Simulation summary

Crystal	System	Method	Remark	Result
fluorite CaF$_{2}$	gallium–vacancy pair moving on the calcium sublattice, path: the lowest for long-range travel, charge -1	r2SCAN	not checked against measurements	migration barrier 1.74 eV
Si_Hf near the a-HfO$_{2}$/a-In$_{3}$GaZn$_{2}$O$_{8}$ interface	layer: amorphous In$_{3}$GaZn$_{2}$O$_{8}$, distance from interface 1: 0.2 Å, bonded atoms: 6 O	HSE06	one site in one model; the glass itself may hold the carrier; includes a wider rearrangement of the stack; involves a charge at which the stack's own anions bond to each other; not converged with the cell's size; this method missed its lab check; includes rebonding	mass-weighted displacement ΔQ between the charge states (+2/0) 21.3 amu^½ Å